Simulation summary

Q: What does rev-vdW-DF2 give for the reaction (CH3)2NNH2* → N(CH3)2* + NH2* on Ru(0001) precovered with 0.6 cymene per nm² (1.59 nm² cell, cymene: p-cymene) (remark: this method missed its lab check on clean surfaces' barriers; the clean surface's cell may differ in width)?
A: The TS energy shift, covered minus clean surface, gas-referenced is 0.28 eV.